Simulation summary

## zinc-blende GaAs (F-43m), Ga on As's site, in its lowest form at each charge
DFT-r2SCAN results
principal value of the isotropic elastic dipole tensor, P, for q = -2 and EF = E_VBM (positive = expansive): 2.6 eV